[PBEsol on HSE06 geometries] monoclinic zirconia (P2₁/c, monoclinic), F_O-F_O pair, charge +1, spin 1/2, on the O site with 3 Zr at a mean 2.09 Å and the O site with 3 Zr at a mean 2.09 Å, about C1 symmetry, nucleus: Zr with 7 O at 2.05 to 2.25 Å, 3.34 Å from the atom with the most spin (remark: hardly checked against measurements for such a metal; the orbital term is left out, and may be large; the isotropic part lacks core polarization): ⁹¹Zr anisotropic hyperfine coupling constant b (A∥ = a + 2b) = 1.39 MHz
[r2SCAN on HSE06 geometries] aluminum nitride (AlN), Be_Al-Zr_Al pair, charge +1, spin 1/2, about C1 symmetry, nucleus: Zr with 5 N at 2.02 to 2.90 Å, part of the defect, 3.79 Å from the atom with the most spin (remark: the isotropic part lacks core polarization; in a test radical the isotropic part was over 25% off the all-electron value): ⁹¹Zr anisotropic hyperfine coupling constant b (A∥ = a + 2b) = -0.24 MHz